Computed values

r2SCAN+rVV10 predicts that NH3 adsorbate on monoclinic HfO2(001) bearing 7.6 bridging F per nm² from fluorination (coverage 0.95 per nm², intact) (remark: one of several forms of this termination; the surface is metastable, as it has a lower form) has a shortest bond length between an N atom of the adsorbate and an Hf atom of the surface of 2.33 Å, a minimum H-bond length, adsorbate N-H···O (H···acceptor distance) of 2.15 Å and a largest Δd(N-H) on adsorption of 0.010 Å.